[transition-state theory on HSE06-D3(BJ)//r2SCAN+rVV10 with a ωB97M-V cluster correction] H:Si(110) surface, reaction GaCH3(g) + H* → GaH(CH3)* (insertion in a surface bond) at a surface Si atom, cell area 1.25 nm² (remark: not checked against measurements): log10 of the barrier-crossing rate in s⁻¹ per vacant site from the gas phase at 400 °C and 1 Torr = -1.5, log10 of the barrier-crossing rate in s⁻¹ per vacant site from the gas phase at 600 °C and 1 Torr = -0.6, log10 of the barrier-crossing rate in s⁻¹ per vacant site from the gas phase at 800 °C and 1 Torr = 0.0, log10 of the barrier-crossing rate in s⁻¹ per vacant site from the gas phase at 1000 °C and 1 Torr = 0.4, lg(k/s⁻¹) for passage over the barrier from the adsorbed state at 400 °C = 5.9, lg(k/s⁻¹) for passage over the barrier from the adsorbed state at 600 °C = 7.2
[rev-vdW-DF2] CH3CH2CH3 adsorbed on Si-terminated ZrSi2(021) (axes c < a < b) (remark: this method missed its lab check): binding energy to the surface (negative if bound) = -0.30 eV, formation energy ΔE_f with respect to gaseous CH4 and H2 = 1.04 eV
[HSE] wurtzite GaN [P63mc], Ga on N's site, charge -1, spin 1/2, about Cs symmetry, nucleus: Ga with 3 N at 1.94 to 1.99 Å and 1 Ga at 2.22 Å, 2.22 Å from the atom with the most spin, mean of 2 alike (remark: the isotropic part lacks core polarization): A_iso(⁶⁹Ga) = 218 MHz, dipolar hyperfine coupling T(⁶⁹Ga) (A∥ = A_iso + 2T) = 23.3 MHz
[LDA on r2SCAN+rVV10 geometries] a free-standing (100) film of 12 cation layers cut from rock salt (Fm-3m) ZnO, bare (remark: not checked against measurements): specific surface energy (mean of both faces) = 0.97 J m⁻², energy referenced to the bulk hexagonal wurtzite (P63mc) crystal = 307.8 meV per cation, energy of the crystal that it was cut from relative to the bulk wurtzite (P63mc) phase = 216.6 meV per cation, size of the vacuum-level shift from one face to the other = 0.00 eV
[r2SCAN+rVV10] one Cr atom on a free-standing GaS monolayer missing one S atom from its upper face (remark: not checked against measurements): permeation barrier across the sheet, referenced to the lowest-energy site = 3.26 eV
[r2SCAN ΔSCF on r2SCAN+rVV10 geometries] pristine ruthenium (0001) substrate, C atom (bonded to H and 2 C, and to Ru of the surface; one of 4 alike) of intact adsorbed MgCp2, coverage = 0.99/nm2 (remark: its lab check passed, but had no case like this; partly dissociated, with a bond stretched by over 18%): C 1s binding energy (referenced to the Fermi level, calibrated to one measured line) = 284.03 eV
[LAK] C54 titanium digermanide, r2SCAN-relaxed structure, a < b < c: a-axis ρ₀λ figure of merit in the constant-mean-free-path approximation = 12.6 ×10⁻¹⁶ Ω m², (ρ₀λ)_b, constant mean free path = 14.6 ×10⁻¹⁶ Ω m², (ρ₀λ)_c, constant mean free path = 15.4 ×10⁻¹⁶ Ω m², resistivity scaling figure of merit ρλ (constant-λ approximation, from orientation-averaged σ) = 14.1 ×10⁻¹⁶ Ω m²
[r2SCAN with semicore states] a-In–Ga–Zn–O with cation ratio In:Ga:Zn = 2:1:1, O atom (bonded to 2 In, 1 Ga and 1 Zn at 1.91 to 2.20 Å), quenched structure 1, no defects (remark: such values missed their lab check; a learned potential made the glass; the sign means little, as η is near 1): nuclear quadrupole coupling constant C_Q of ¹⁷O = 1.17 MHz
[LAK with a full core hole on r2SCAN geometries] amorphous InGaZnO4 of low density (5.53 g/cm³), O atom (neighbours Ga at 1.86 Å (which has 4 O), In at 2.20 Å (6 O), In at 2.22 Å (5 O), In at 2.29 Å (5 O)), defect-free, quenched sample 1, 1 eV broadening, energy scale calibrated to ZnO's measured peak (remark: such values missed their lab check; a learned potential made the glass): O K-edge absorption threshold (taken at a cross-section of 0.25 Mb) = 531.88 eV, centre of gravity of the oxygen K-edge X-ray absorption spectrum over 528–548 eV = 538.52 eV, X-ray absorption peak energy E_p (O K edge, 1st of 3 peaks) = 533.4 eV, hν at the 2nd of 3 O K-edge absorption maxima = 537.5 eV, energy of the 3rd of 3 absorption maxima at the oxygen K edge = 539.8 eV
[transition-state theory on r2SCAN+rVV10] 2×1-reconstructed clean Si(001), reaction SiH3CH3(g) → SiH2CH3* + H* (dissociative adsorption; SiH2CH3 goes to the Si atom and H to the Ga atom) at the two atoms of one dimer (bare Si and bare Ga), 2.36 nm² supercell (remark: this method missed its lab check on barriers; a lower path may exist): log10 r (r in s⁻¹ per free site), from the gas phase at 1 Torr and 400 °C = 1.0, log10 r (r in s⁻¹ per free site), from the gas phase at 1 Torr and 600 °C = 1.4, log10 r (r in s⁻¹ per free site), from the gas phase at 1 Torr and 800 °C = 1.6, log10 r (r in s⁻¹ per free site), from the gas phase at 1 Torr and 1000 °C = 1.9, common logarithm of the rate constant in s⁻¹ for the adsorbed reactant to cross the barrier at 400 °C = 7.7, common logarithm of the rate constant in s⁻¹ for the adsorbed reactant to cross the barrier at 600 °C = 8.8
[ωB97M-V//ωB97X-D3(BJ)] gas-phase dipolar dissociation e⁻ + Ga(NH2) → Ga⁺ + NH2⁻ + e⁻ (remark: not checked against measurements): thermochemical onset at 0 K = 8.91 eV
[rev-vdW-DF2] Si-terminated C54-TiSi2(111) with one outermost-layer Si atom replaced by Sn, c > b > a cell setting (remark: the clean surface is partly reconstructed): vertical offset of Sn above the highest atoms of the clean substrate = 0.54 Å, shift of Sn from its lattice site = 0.57 Å, shortest Sn–Si distance = 2.77 Å, shortest Sn–Ti distance = 2.79 Å, Sn Bader charge = -0.11 e, maximum host-atom displacement = 0.16 Å